Computed values

Calculations on the (110) AgCuCdSiSe₄ surface (I4̄) with r2SCAN (remark: may be polar) yield a surface energy γ of 0.47 J/m2.
Calculations on the (100) surface of γ-CuI (F-43m) with r2SCAN+rVV10 yield a surface energy γ of 0.25 J/m2.
Calculations on the (11-20) surface of Mg7TeI12 (R-3) with r2SCAN+rVV10 yield a surface energy γ of 0.22 J/m2.
With rev-vdW-DF2, we obtain for the (001) InBi surface (P4/nmm) a surface energy γ of 0.35 J/m2.
With r2SCAN, we obtain for the (011̄2) Eu₃Sc₄O₉ surface (R3) a surface energy γ of 1.06 J/m2.
Calculations on the (415̄0) Ga₇Al₇BiAs₁₃ surface (R3) with r2SCAN yield a surface energy γ of 0.75 J/m2.
Calculations on the (221) Sc₈Ag₄Ga₃Sn surface (Pm3̄m) with r2SCAN yield a surface energy γ of 1.36 J/m2.
Calculations on the (201) Rb₂Cd₂BrCl₅ surface (Pmc2₁) with r2SCAN+rVV10 yield a surface energy γ of 0.34 J/m2.
With r2SCAN, we obtain for the (001) Zn₂ScTi₂TaO₁₀ surface (Pbcm) a surface energy γ of 0.98 J/m2.
With r2SCAN, we obtain for the (011) Ba₁₆CuHf₃O₂₄ surface (P1̄) a surface energy γ of 0.76 J/m2.
With r2SCAN+rVV10, we obtain for the (121) surface of Mg5InAl9Te20 (I-4) a surface energy γ of 0.51 J/m2.
With r2SCAN, we obtain for the (151) Zr₅In₇Ga₅Sn₃ surface (Cccm) a surface energy γ of 1.00 J/m2.
With r2SCAN, we obtain for the (110) TiW₃ surface (Fm3̄m) a surface energy γ of 3.04 J/m2.
With r2SCAN, we obtain for the (211) Ca₅Ga₁₉Si surface (I4) a surface energy γ of 0.72 J/m2.
Calculations on a (100) slab of HgAlSiO₄(OH) (Pnma) with r2SCAN yield a surface energy γ of 0.95 J/m2.
Calculations on the (01-15) surface of In2Te2Se (R-3m) with r2SCAN (remark: perhaps lowered by a distortion) yield a surface energy γ of 0.07 J/m2.